First-principles data

## Y₄NSe₂S (P2/m)
r2SCAN meta-GGA results
Y 4d partial density of states at the Fermi level per eV per Y atom: 0.59
N 2p partial density of states at the Fermi level per eV per N atom: 0.062
Se 4p partial density of states at the Fermi level per eV per Se atom: 0.076
S 3p partial density of states at the Fermi level per eV per S atom: 0.056

## La₂MgGa (Cmcm)
r2SCAN meta-GGA results
unscreened intraband plasma energy: 2.80 eV
smallest principal value of unscreened ħω_p: 1.97 eV
first (lowest) plasmon energy: 11.37 eV
negative of the ratio of the real to the imaginary part of the permittivity at 633 nm: 0.15
solar-weighted absorptance of an optically thick sample: 38 %
daylight transmission at 10 nm thickness: 19 %